- YScS$_{3}$ (space group Pnma), Br$_\text{S}$ defect: the study of a defect in HSE06 (in r²SCAN+rVV10's lattice) Br's donor level below the conduction-band bottom, by HSE06 0.10 eV, defect's deepest level by HSE06, from the nearer band edge 0.10 eV